GaAs:Si (F-43m, N_Si = 8.1×10²⁰ cm⁻³, 3.7% of Ga sites), neutral dopants arranged periodically, fixed undoped r2SCAN cell, without spin-orbit interaction by r²SCAN (remark: not checked against measurements) → Fermi-surface band velocity as a fraction of the undoped band's, corrected for folding by the dopant superlattice 0.99, Bloch spectral weight of the unfolded band at the Fermi level E_F 82 %, relative Si weight in the band's Fermi-surface states 8.0 %, projected weight of the undoped band on the atom to be replaced, at the Fermi surface 2.3 %
B-doped Si3Ge (P-4m2, 2.08% of Ge sites substituted, 2.5×10²⁰ cm⁻³), ordered alloy, neutral dopants in a periodic supercell, undoped r2SCAN lattice parameters, without SOC by LAK on r²SCAN geometries (remark: not checked against measurements) → Fermi-surface band velocity as a fraction of the undoped band's, corrected for folding by the dopant superlattice 0.99, Bloch spectral weight of the unfolded band at the Fermi level E_F 99 %, relative B weight in the band's Fermi-surface states 0.8 %, projected weight of the undoped band on the atom to be replaced, at the Fermi surface 0.7 %
SiGe:P (F-43m, N_P = 3.7×10²⁰ cm⁻³, 1.56% of Ge sites), ordered alloy, neutral dopants in a periodic supercell, undoped r2SCAN lattice parameters, without SOC by r²SCAN (remark: not checked against measurements) → Fermi-surface band velocity as a fraction of the undoped band's, corrected for folding by the dopant superlattice 0.97, Bloch spectral weight of the unfolded band at the Fermi level E_F 90 %, relative P weight in the band's Fermi-surface states 4.0 %, projected weight of the undoped band on the atom to be replaced, at the Fermi surface 0.8 %
2H-WS2 (P63/mmc) with Cl on 2.08% of the S sites (7.7×10²⁰ cm⁻³), bulk layered crystal, periodic array of neutral dopants, at the undoped r2SCAN+rVV10 lattice, no spin-orbit coupling by r²SCAN on r²SCAN+rVV10 geometries (remark: not checked against measurements; the band is ill-defined at some k-points) → Fermi-surface band velocity as a fraction of the undoped band's, corrected for folding by the dopant superlattice 0.98, Bloch spectral weight of the unfolded band at the Fermi level E_F 85 %, relative Cl weight in the band's Fermi-surface states 1.4 %, projected weight of the undoped band on the atom to be replaced, at the Fermi surface 0.5 %
SiGe:In (F-43m, N_In = 2.2×10²⁰ cm⁻³, 0.926% of Si sites), ordered alloy, neutral dopants in a periodic supercell, undoped r2SCAN lattice parameters, without SOC by TASK on r²SCAN geometries (remark: not checked against measurements) → Fermi-surface band velocity as a fraction of the undoped band's, corrected for folding by the dopant superlattice 0.95, Bloch spectral weight of the unfolded band at the Fermi level E_F 84 %, relative In weight in the band's Fermi-surface states 3.2 %, projected weight of the undoped band on the atom to be replaced, at the Fermi surface 0.4 %
InAs:Si (F-43m, N_Si = 2.8×10²⁰ cm⁻³, 1.56% of As sites), non-SOC calculation, ordered array of charge-neutral dopants, undoped r2SCAN+rVV10 cell parameters by LAK on r²SCAN geometries (remark: not checked against measurements) → Fermi-surface band velocity as a fraction of the undoped band's, corrected for folding by the dopant superlattice 0.96, Bloch spectral weight of the unfolded band at the Fermi level E_F 89 %, relative Si weight in the band's Fermi-surface states 3.8 %, projected weight of the undoped band on the atom to be replaced, at the Fermi surface 1.1 %
InGaZnO4 (R3m) containing 3.1×10²¹ cm⁻³ of Ge_In defects (25% of In sites), crystalline, Ga and Zn in distinct layers, ordered neutral dopants, lattice constants fixed at pristine r2SCAN values, SOC neglected by HSE06 on r²SCAN geometries (remark: not checked against measurements) → Fermi-surface band velocity as a fraction of the undoped band's, corrected for folding by the dopant superlattice 1.04, Bloch spectral weight of the unfolded band at the Fermi level E_F 89 %, relative Ge weight in the band's Fermi-surface states 8.5 %, projected weight of the undoped band on the atom to be replaced, at the Fermi surface 5.7 %
InGaZnO4 (R3m) with Al on 6.25% of the Ga sites (7.7×10²⁰ cm⁻³), crystal with Ga and Zn in separate layers, periodic array of neutral dopants, at the undoped r2SCAN lattice, no spin-orbit coupling by LAK on r²SCAN geometries (remark: not checked against measurements) → relative conduction band velocity at E_F assuming one electron per dopant (doped over undoped, with the dopant-array band-folding correction) 0.99, fraction of spectral weight remaining in the unfolded conduction band at the one-electron-per-dopant filling level 100 %, Al character of the conduction band at the Fermi level corresponding to one electron per dopant 0.3 %, conduction-band character from the original atom on the dopant site before substitution, at the one-electron-per-dopant Fermi level 1.0 %
SiGe (F-43m) with Sb on 3.12% of the Si sites (7.3×10²⁰ cm⁻³), ordered alloy, periodic array of neutral dopants, at the undoped r2SCAN lattice, no spin-orbit coupling by LAK on r²SCAN geometries (remark: not checked against measurements) → Fermi-surface band velocity as a fraction of the undoped band's, corrected for folding by the dopant superlattice 0.98, Bloch spectral weight of the unfolded band at the Fermi level E_F 91 %, relative Sb weight in the band's Fermi-surface states 6.0 %, projected weight of the undoped band on the atom to be replaced, at the Fermi surface 1.5 %
GaAs:S (F-43m, N_S = 6.9×10²⁰ cm⁻³, 3.12% of As sites), neutral dopants arranged periodically, fixed undoped r2SCAN cell, without spin-orbit interaction by TASK on r²SCAN geometries (remark: not checked against measurements) → Fermi-surface band velocity as a fraction of the undoped band's, corrected for folding by the dopant superlattice 0.93, Bloch spectral weight of the unfolded band at the Fermi level E_F 74 %, relative S weight in the band's Fermi-surface states 5.3 %, projected weight of the undoped band on the atom to be replaced, at the Fermi surface 1.2 %
InGaZnO4 (R3m) containing 3.1×10²¹ cm⁻³ of Tl_Ga defects (25% of Ga sites), crystalline, Ga and Zn in distinct layers, ordered neutral dopants, lattice constants fixed at pristine r2SCAN values, SOC neglected by TASK on r²SCAN geometries (remark: not checked against measurements) → relative conduction band velocity at E_F assuming one electron per dopant (doped over undoped, with the dopant-array band-folding correction) 0.83, fraction of spectral weight remaining in the unfolded conduction band at the one-electron-per-dopant filling level 56 %, Tl character of the conduction band at the Fermi level corresponding to one electron per dopant 34 %, conduction-band character from the original atom on the dopant site before substitution, at the one-electron-per-dopant Fermi level 4.8 %
SiGe (F-43m) with Sn on 3.7% of the Ge sites (8.7×10²⁰ cm⁻³), ordered alloy, periodic array of neutral dopants, at the undoped r2SCAN lattice, no spin-orbit coupling by HSE06 on r²SCAN geometries (remark: not checked against measurements) → relative conduction band velocity at E_F assuming one electron per dopant (doped over undoped, with the dopant-array band-folding correction) 1, fraction of spectral weight remaining in the unfolded conduction band at the one-electron-per-dopant filling level 99 %, Sn character of the conduction band at the Fermi level corresponding to one electron per dopant 2.1 %, conduction-band character from the original atom on the dopant site before substitution, at the one-electron-per-dopant Fermi level 2.0 %
InP:Bi (F-43m, N_Bi = 3.1×10²⁰ cm⁻³, 1.56% of P sites), non-SOC calculation, ordered array of charge-neutral dopants, undoped r2SCAN+rVV10 cell parameters by TASK on r²SCAN geometries (remark: not checked against measurements) → relative conduction band velocity at E_F assuming one electron per dopant (doped over undoped, with the dopant-array band-folding correction) 1.01, fraction of spectral weight remaining in the unfolded conduction band at the one-electron-per-dopant filling level 98 %, Bi character of the conduction band at the Fermi level corresponding to one electron per dopant 0.4 %, conduction-band character from the original atom on the dopant site before substitution, at the one-electron-per-dopant Fermi level 0.7 %
Si-doped InAs (F-43m, 6.25% of In sites substituted, 1.1×10²¹ cm⁻³), non-SOC calculation, ordered array of charge-neutral dopants, undoped r2SCAN+rVV10 cell parameters by r²SCAN (remark: not checked against measurements) → Fermi-surface band velocity as a fraction of the undoped band's, corrected for folding by the dopant superlattice 0.96, Bloch spectral weight of the unfolded band at the Fermi level E_F 84 %, relative Si weight in the band's Fermi-surface states 6.0 %, projected weight of the undoped band on the atom to be replaced, at the Fermi surface 3.4 %
Ge (Fd-3m) substitutionally doped with 1.4×10²¹ cm⁻³ Al (3.12 at.%), neutral dopants in a periodic supercell, undoped r2SCAN lattice parameters, without SOC, CBM taken at L by r²SCAN (remark: not checked against measurements) → Fermi-surface band velocity as a fraction of the undoped band's, corrected for folding by the dopant superlattice 0.99, Bloch spectral weight of the unfolded band at the Fermi level E_F 91 %, relative Al weight in the band's Fermi-surface states 3.2 %, projected weight of the undoped band on the atom to be replaced, at the Fermi surface 3.1 %
SiGe:B (F-43m, N_B = 8.7×10²⁰ cm⁻³, 3.7% of Si sites), ordered alloy, neutral dopants in a periodic supercell, undoped r2SCAN lattice parameters, without SOC by r²SCAN (remark: not checked against measurements) → Fermi-surface band velocity as a fraction of the undoped band's, corrected for folding by the dopant superlattice 1, Bloch spectral weight of the unfolded band at the Fermi level E_F 99 %, relative B weight in the band's Fermi-surface states 2.0 %, projected weight of the undoped band on the atom to be replaced, at the Fermi surface 1.5 %
Si (Fd-3m) with Al on 3.12% of the Si sites (1.5×10²¹ cm⁻³), periodic array of neutral dopants, at the undoped r2SCAN lattice, no spin-orbit coupling by LAK on r²SCAN geometries (remark: not checked against measurements) → Fermi-surface band velocity as a fraction of the undoped band's, corrected for folding by the dopant superlattice 0.98, Bloch spectral weight of the unfolded band at the Fermi level E_F 76 %, relative Al weight in the band's Fermi-surface states 7.2 %, projected weight of the undoped band on the atom to be replaced, at the Fermi surface 3.1 %
C2/m β-Ga2O3 with 5.56% Br-for-O substitution (3.2×10²¹ dopants per cm³), periodic array of neutral dopants, site beside 3 Ga (1 of them tetrahedral), at the undoped r2SCAN lattice, no spin-orbit coupling by LAK on r²SCAN geometries (remark: not checked against measurements; forms that distort the whole host were lower) → Fermi-surface band velocity as a fraction of the undoped band's, corrected for folding by the dopant superlattice 0.90, Bloch spectral weight of the unfolded band at the Fermi level E_F 74 %, relative Br weight in the band's Fermi-surface states 2.1 %, projected weight of the undoped band on the atom to be replaced, at the Fermi surface 3.2 %
C2/m β-Ga2O3 with 4.17% Si-for-Ga substitution (1.6×10²¹ dopants per cm³), uncharged dopants in a regular array, each next to 4 oxygen atoms, r2SCAN lattice as before doping, mirror-only site symmetry, SOC ignored by r²SCAN (remark: not checked against measurements) → Fermi-surface band velocity as a fraction of the undoped band's, corrected for folding by the dopant superlattice 0.99, Bloch spectral weight of the unfolded band at the Fermi level E_F 98 %, relative Si weight in the band's Fermi-surface states 0.8 %, projected weight of the undoped band on the atom to be replaced, at the Fermi surface 2.0 %
Ge (Fd-3m) substitutionally doped with 1.4×10²¹ cm⁻³ In (3.12 at.%), neutral dopants in a periodic supercell, undoped r2SCAN lattice parameters, without SOC, CBM taken at L by r²SCAN (remark: not checked against measurements) → Fermi-surface band velocity as a fraction of the undoped band's, corrected for folding by the dopant superlattice 1, Bloch spectral weight of the unfolded band at the Fermi level E_F 79 %, relative In weight in the band's Fermi-surface states 7.5 %, projected weight of the undoped band on the atom to be replaced, at the Fermi surface 3.1 %
SiC (polytype 3C, space group F-43m, dopant B, C-site dopant occupancy 6.25%, concentration 3.0×10²¹ cm⁻³), neutral dopants arranged periodically, fixed undoped r2SCAN cell, without spin-orbit interaction by HSE06 on r²SCAN geometries (remark: not checked against measurements; the mass is rough, as the band is strongly mixed) → Fermi-surface band velocity as a fraction of the undoped band's, corrected for folding by the dopant superlattice 1.04
Bi-doped InP (F-43m, 6.25% of P sites substituted, 1.2×10²¹ cm⁻³), non-SOC calculation, ordered array of charge-neutral dopants, undoped r2SCAN+rVV10 cell parameters by TASK on r²SCAN geometries (remark: not checked against measurements) → relative conduction band velocity at E_F assuming one electron per dopant (doped over undoped, with the dopant-array band-folding correction) 1.03, fraction of spectral weight remaining in the unfolded conduction band at the one-electron-per-dopant filling level 89 %, Bi character of the conduction band at the Fermi level corresponding to one electron per dopant 1.4 %, conduction-band character from the original atom on the dopant site before substitution, at the one-electron-per-dopant Fermi level 2.9 %
diamond-structure Si (Fd-3m) in which Ga replaces 0.781% of the atoms (N_Ga = 3.9×10²⁰ cm⁻³), neutral dopants arranged periodically, fixed undoped r2SCAN cell, without spin-orbit interaction by r²SCAN (remark: not checked against measurements) → Fermi-surface band velocity as a fraction of the undoped band's, corrected for folding by the dopant superlattice 0.97, Bloch spectral weight of the unfolded band at the Fermi level E_F 90 %, relative Ga weight in the band's Fermi-surface states 4.6 %, projected weight of the undoped band on the atom to be replaced, at the Fermi surface 0.8 %
GaN (P63mc) with Si on 2.08% of the Ga sites (9.2×10²⁰ cm⁻³), periodic array of neutral dopants, at the undoped r2SCAN lattice, no spin-orbit coupling by HSE06 on r²SCAN geometries (remark: not checked against measurements) → Fermi-surface band velocity as a fraction of the undoped band's, corrected for folding by the dopant superlattice 1.01, Bloch spectral weight of the unfolded band at the Fermi level E_F 99 %, relative Si weight in the band's Fermi-surface states 0.5 %, projected weight of the undoped band on the atom to be replaced, at the Fermi surface 0.7 %